Simulation summary

Compound; Space group; Case; Theory; Remark; Result
CH2CN(a) → CH2(a) + CN(a), NiSi(111), Ni/Si termination; -; -; optB88-vdW//rev-vdW-DF2; not checked against measurements; reaction energy (each species adsorbed separately) 0.43 eV
Cu; #225; in tension along [111], other stresses relaxed; r2SCAN; -; "distance between the Cu-Cu neighbours that the load stretches most (at 0% tensile strain) 2.527 Å; distance between the Cu-Cu neighbours that the load stretches most (at 1% tensile strain) 2.541 Å; distance between the Cu-Cu neighbours that the load stretches most (at 2.5% tensile strain) 2.564 Å; distance between the Cu-Cu neighbours that the load stretches most (at 5% tensile strain) 2.603 Å; distance between the Cu-Cu neighbours that the load stretches most (at 7.5% tensile strain) 2.643 Å; distance between the Cu-Cu neighbours that the load stretches most (at 10% tensile strain) 2.683 Å"
reaction Ni(PF3)* → Ni* + PF3* on Ni-terminated δ-Ni2Si(100) (axes b < a < c); -; -; r²SCAN+rVV10//rev-vdW-DF2; the same calculation in rev-vdW-DF2 missed its lab check; activation barrier from the adsorbed reactant 0.66 eV
OH-terminated α-cristobalite SiO2(101) bearing 4.9 single Si–OH groups per square nanometer; -; Al atom (bonded to 3 Cl, and to O of the surface) of intact adsorbed Al2Cl6, coverage 0.61 per nm²; PBEsol ΔSCF on r²SCAN+rVV10 geometries; "not checked against measurements; partly dissociated, with a bond stretched by over 18%; at best metastable, as a reacted form is lower"; core-level Al 2p3/2 binding-energy shift (relative to Al bonded to 4 Cl in gaseous Al2Cl6) -0.98 eV
β-Si3N4(0001) (NH2: 6.0 nm⁻², NH: 6.0 nm⁻²); -; "etch step (*N)2HfF2 + H2O(g) → (*N)HfF2(OH) + *NH (H2O breaking the Hf-N back bond; once the site has reacted with 1 HF; Hf in place of the reacting Si atom; the site also has a dative bond to *NH; the site also has a dative bond to *NH2), 1.50 nm² cell"; transition-state theory on RPBE//r²SCAN+rVV10; "r2SCAN+rVV10 missed its lab check on barriers; a higher saddle may lie on the way"; "log10 of the rate of crossing the barrier in s⁻¹ (from the gas at 1 Torr, per free site, 25 °C) -24.3; log10 of the rate of crossing the barrier in s⁻¹ (from the gas at 1 Torr, per free site, 250 °C) -13.2; log10 of the rate of crossing the barrier in s⁻¹ (from the gas at 1 Torr, per free site, 600 °C) -7.2; log10 of the rate constant of crossing the barrier in s⁻¹ (from the adsorbed state, 25 °C) -16.6"
gas-phase dissociation SiMe2Et → SiMe2 + C2H5; -; -; ωB97M-V//ωB97X-D3(BJ); not checked against measurements; bond dissociation energy at 0 K 2.38 eV
hexagonal SiC (4H, P6₃mc) containing 7.6×10²⁰ Ge atoms/cm³ in place of 1.56% of the C atoms; -; periodic array of neutral dopants, site beside 4 Si (quasi-cubic), at the undoped r2SCAN lattice, site symmetry 3m, no spin-orbit coupling; TASK on r²SCAN geometries; "not checked against measurements; another form is close in energy, and other methods may prefer it; the valence band edge is ill-defined"; "mean energy of the Ge p level in the valence band (above the valence band edge) -0.010 eV; bottom of the Ge p level in the valence band (above the valence band edge) -0.11 eV; top of the Ge p level in the valence band (above the valence band edge) 0.19 eV; filling of the Ge p level in the valence band 100 %; share on Ge of the Ge p level in the valence band 27 %"
an isolated pair of neutral Li and Sr atoms; -; lowest electronic state found, spin-unrestricted; scalar-relativistic MP2; "less sure, as one determinant describes the pair poorly; unlike r2SCAN's"; "net number of unpaired spins (1.3 Å apart) 1; net number of unpaired spins (1.4 Å apart) 1; net number of unpaired spins (1.5 Å apart) 1; net number of unpaired spins (1.6 Å apart) 1"
non-crystalline HfO2 with 6.7 surface OH groups per square nanometer; -; reaction SnCl4 → SnCl3* + Cl*, 1.19 nm² cell; r²SCAN+rVV10; "this method missed its lab check on barriers; one patch of a glass that a learned potential made"; "activation barrier (from the adsorbed state) 0.88 eV; transition-state energy (relative to the separated reactants) -1.36 eV"
clean Ru(0001) surface; -; "C atom (bonded to H, 2 C and Ru; one of 3 alike) of intact adsorbed (2,4-dimethylpentadienyl)(ethylcyclopentadienyl)ruthenium, coverage 0.99 per nm²"; RPBE ΔSCF on r²SCAN+rVV10 geometries; "not checked against measurements; partly dissociated, with a bond stretched by over 18%"; core-level C 1s binding-energy shift (relative to C bonded to H, 2 C and Ru in gaseous Ru(EtCp)(dmpd), 1.43, 1.43 and 2.18 Å from its heavy neighbours, after adding the adsorbate-free surface's work function) -0.44 eV
single Ni_Si defect 1.9 Å beneath the Si-terminated PtSi(011) surface; -; axes b < a < c; BEEF-vdW on rescaled rev-vdW-DF2 geometries; "the same calculation in rev-vdW-DF2 missed its lab check on pure metals; metastable, as a structure with a displaced host atom lies lower"; "substitution energy (Ni taken from ferromagnetic solid Ni, Si returned to solid Si) 0.89 eV; segregation energy (from the like site 5.1 Å deep, negative if this site is favored) 0.09 eV"
the gas-phase ion-pair formation e⁻ + CuCl(NCMe) → CuCl⁻ + MeCN⁺ + e⁻; -; NCMe: acetonitrile; B2GP-PLYP-D3(BJ)//ωB97X-D3(BJ); not checked against measurements; thermochemical threshold energy at 0 K 12.63 eV